Simulation summary

When the D019 MoRh3(0001) surface in P6_3/mmc (4.4-Å-thick slab) is calculated with PET-OMAD-S (machine-learned potential), the surface energy σ is 2.21 J m⁻².

We ran DFT-PBEsol on the hexagonal InGaO3(10-10) surface (11.5-Å-thick slab) and found that its surface energy σ is 1.05 J m⁻².

When the (100) surface of Sr2Pb3 in P4/mbm (16.9 Å film) is calculated with MACE-MPA-0 (machine-learned potential), the surface energy σ is 0.48 J m⁻².

We ran DFT-PBE on the antifluorite Na2O(111) surface (16.0-Å-thick slab) and found that its surface energy σ is 0.38 J m⁻².

When the alpha-LiAlO2(11-20) surface (5.7-Å-thick slab) is calculated with MACE-MPA-0 (machine-learned potential), the surface energy σ is 1.82 J m⁻².

We ran DFT-PBE on the WSiC2(11-20) surface in R3m (9.3-Å-thick slab) (remark: doubtful: it includes the strain energy of another functional's geometry) and found that its surface energy σ is 1.94 J m⁻².

When the (100) face of costibite (CoSbS) (9.1-Å-thick slab) is calculated with DFT-PBE, the surface energy σ is 1.02 J m⁻².

When the FeCo(11-20) surface in P-6m2 (4.8-Å-thick slab) is calculated with EAM (force field), the surface energy σ is 2.02 J m⁻².

We ran DFT-PBEsol on the Ni2ZnGa(110) surface in P4/mmm (4.0-Å-thick slab) and found that its surface energy σ is 1.56 J m⁻².

We ran vdW-DF-cx on the FeGa3(100) surface in P4_2/mnm (12.4-Å-thick slab) (remark: doubtful: it includes the strain energy of another functional's geometry) and found that its surface energy σ is 2.12 J m⁻².

We ran DFT-PBE on the YNi2Ge2(100) surface in I4/mmm (4.1-Å-thick slab) and found that its surface energy σ is 1.34 J m⁻².

When the Hg4ZnSe5(11-20) surface in R3m (4.4-Å-thick slab) is calculated with revTPSS (remark: doubtful: it includes the strain energy of another functional's geometry), the surface energy σ is 0.10 J m⁻².